We ran HSE06 on Br substituting for Cl (site 2 of 2) in Na2CaPbCl6 in R3 (1 in 18) and found that its lattice constant a is 7.147 Å, its lattice constant c is 19.18 Å, its mean distance from the doped site to its 4 nearest neighbours is 2.960 Å and its change in volume per atom is 0.924 %.

When Ni₄Sb₂Y in P4₂/mnm is calculated with r2SCAN, the density of states within about 0.4 eV of the Fermi level is 0.755 states/eV per atom.